Simulation summary

PBEsol + Kubo-Greenwood gives anti-site disordering in tetragonal Al3Ti (I4/mmm) (D022 structure, long-range order parameter 0.50, where 1 is ordered and 0 random, begun with parallel moments, atoms at rest, averaged over directions) (remark: not checked against measurements; a cell changed shape, which a film might not allow; relaxed without spin) a spin-up residual resistivity (spin parallel to the initial moments) of 290 μΩ·cm and a single-spin-channel residual resistivity ρ_0 (spin antiparallel to the initial magnetisation) of 290 μΩ·cm. LDA + Kubo-Greenwood on PBEsol geometries predicts that a-Ni48Al12O40 (melt-quenched, begun with parallel moments, atoms at rest) (remark: the same calculation in PBEsol missed its lab check on glasses; the true value may be far higher, owing to localization; functionals differ widely on it; its elements have begun to separate, so it may depend on the cell's size; a learned potential made the glass) has a residual resistivity of the spin channel parallel to the starting moments of 1000 μΩ·cm and a ρ_res of the spin channel opposite to the starting moments alone of 590 μΩ·cm.